Computed values

Crystal	Symmetry	Case	Functional	Remark	Result
bare tungsten(110) versus amorphous SiO2, OH coverage 4.1 nm⁻²	-	initial uptake of (cyclopentadienyl)trimethoxohafnium after the inhibitor bis(dimethylamino)dimethylsilane (100 Pa; a full layer wherever it stays), precursor at 10 Pa	transition-state theory on r2SCAN+rVV10 (no better than guessing on published processes)	this method missed its lab check on sticking probabilities; first steps on ideal surfaces, not a film's selectivity; one patch of a glass that a learned potential made; the slab has a lower form; this approach missed its lab check on selectivity; uptake on SiO2 is rough; uptake on W(110) is rough	log10 of the uptake rate ratio of W(110) to SiO2 at 150 °C -9.0; log10 of the uptake rate ratio of W(110) to SiO2 at 250 °C -7.6; log10 of the uptake rate ratio of W(110) to SiO2 at 350 °C -6.5
gas-phase dissociative electron attachment e⁻ + VMe2 → VMe⁻ + CH3	-	-	r2SCAN-D4//ωB97X-D3(BJ)	not checked against measurements	thermochemical threshold Eth(0 K) 1.82 eV
Mo	Im-3m	γ-line for a rigid shift of 1/2[1-11] on the (110) plane, under 2% tensile biaxial strain in the plane	r²SCAN	not checked against measurements	unstable stacking fault energy γ_usf with relaxation only normal to the slip plane 1576 mJ/m²; fraction of the full slip at which the generalized stacking fault energy peaks, relaxed only along the normal 0.5; theoretical shear strength from the maximum slope of the γ-surface slip path, with relaxation only perpendicular to the slip plane 19.45 GPa
Ti at the symmetric (10-13)[1-210] tilt GB in Ru (hcp)	-	substituting for Ru, 1.5 solute atoms per nm²	r2SCAN + Landauer transport	this method missed its lab check on pure metals' clean boundaries; may not be converged	solute contribution to the specific grain boundary resistance 0.073 fΩ m²; area-normalized resistance 0.392 fΩ m²; average electron reflection coefficient 40.9 %; specific Landauer conductance (per unit area) 1.043 ×10¹⁵ S/m²